Simulation summary

Compound & Space group & Case & Method & Remark & Result \\
\hline
alpha-alumina & - & defect pair of a missing O atom and substitutional N on the O site, charge 0, spin 1/2, about C1 symmetry, nucleus: Al with 5 O at 1.84 to 1.94 Å, 3.39 Å from the atom with the most spin & DD-PBE0 on HSE06 geometries & - & ²⁷Al C$_Q$ 7.22 MHz; Voronoi atomic spin population ρ 0.230 electrons \\
w-aluminum nitride & - & substitutional O on the N site, charge 0, spin 1/2, about Cs symmetry, nucleus: Al with 3 N at 1.86 to 1.87 Å and 1 O at 1.87 Å, 3.2 Å from the atom with the most spin & HSE06 & this charge is never the stable one & ²⁷Al C$_Q$ 11.5 MHz; quadrupolar asymmetry parameter η$_Q$ 0.15; Voronoi atomic spin population ρ 0.010 electrons; s-projected spin magnetization within the atom's PAW sphere 0.002 electrons; p-projected spin magnetization within the atom's PAW sphere 0.003 electrons \\
c-silicon & - & defect pair of In at a substitutional site and Al at a substitutional site, charge -1, spin 1/2, about C3v symmetry, nucleus: Al with 3 Si at 2.39 to 2.40 Å and 1 In at 2.71 Å, part of the defect and with the most spin & r²SCAN on HSE06 geometries & - & ²⁷Al C$_Q$ 12.4 MHz; Voronoi atomic spin population ρ 0.269 electrons \\
rutile titanium dioxide & P4$_2$/mnm, No. 136 & substitutional Al on the Ti site, charge +1, spin 1, about Cs symmetry, nucleus: Al with 6 O at 1.87 to 1.95 Å, part of the defect, 1.95 Å from the atom with the most spin & HSE06 & the sign means little, as η is near 1 & ²⁷Al C$_Q$ -1.39 MHz; quadrupolar asymmetry parameter η$_Q$ 0.92 \\
wurtzite gallium nitride & P6$_3$mc, No. 186 & defect pair of a missing Ga atom and substitutional Al on the Ga site, charge -2, spin 1/2, about C1 symmetry, nucleus: Al with 4 N at 1.80 to 1.92 Å, part of the defect, 3.88 Å from the atom with the most spin & r²SCAN on HSE06 geometries & - & ²⁷Al C$_Q$ -8.89 MHz; Voronoi atomic spin population ρ -0.001 electrons \\